Computed values

According to r²SCAN molecular dynamics, one impact of a neutral 25 eV He atom on bare W(100) (incident along the normal, on a line that passes 0.35 Å from W 1.5 Å below the top and 1.87 Å from W 3.1 Å below the top, slab at 0 K, depths below the host's highest atom, negative above it) (remark: one trajectory, not a mean) has a slab KE at t = 11.1 fs of 0.38 eV, a slab KE at t = 13.3 fs of 1.41 eV, a slab KE at t = 18.5 fs of 2.46 eV, a slab KE at t = 22.6 fs of 2.45 eV, a slab KE at t = 26.5 fs of 2.30 eV and a slab KE at t = 30.5 fs of 2.08 eV.